Simulation summary

r2SCAN+rVV10 predicts that a surface Si atom (bonded to 4 Si, and to Zr of the adsorbate; 1.5 Å below the adsorbate-free surface's top heavy atom) beside reacted ZrCl4 (split into Cl2Zr (on Si) and 2 × Cl (on Si)) on bare (100)-oriented silicon surface with asymmetric dimers in a primitive (2×2) pattern (coverage 0.85 per nm²) (remark: other products may be lower) has a shortest Si–Si bond of 2.32 Å, a largest bonded Si–Si distance of 2.43 Å and an interatomic distance of the Si-Zr bond (substrate to adsorbate) of 2.98 Å.